First-principles data

perovskite strontium hafnium sulfide
functional: r2SCAN+rVV10
formation enthalpy: -2.12 eV per atom